Computed values

pristine NiAl (110) facet, surface Ni atom (bonded to 6 Al and 4 Ni, and to Cl of the adsorbate; 0.1 Å below the adsorbate-free surface's top heavy atom) beside reacted SiMe2Cl2 (split into C2H6ClSi (on Al and Ni) and Cl (on Al and Ni)), adsorption density 1.08 nm⁻²; PBEsol ΔSCF on r2SCAN+rVV10 geometries (remark: its lab check passed, but had no case like this; other products may be lower); core-level Ni 2p3/2 binding energy (from the Fermi level, calibrated to one measured line): 852.50 eV; core-level Ni 2p3/2 binding-energy shift (relative to the substrate's own line): -0.37 eV
clean NiSi(010) surface (indexed in Pnma with b as the shortest axis), surface Ni atom (bonded to 4 Si, and to C and Al of the adsorbate; 0.3 Å above the adsorbate-free surface's top heavy atom) beside intact adsorbed AlMe3, adsorption density 0.89 nm⁻²; PBEsol ΔSCF on r2SCAN+rVV10 geometries (remark: its lab check passed, but had no case like this; the thin slab distorts; the surface is metastable, as it has a lower form; its calibration, in a metal, may not carry over; at best metastable, as a reacted form is lower); core-level Ni 2p3/2 binding energy (from the Fermi level, calibrated to one measured line): 853.16 eV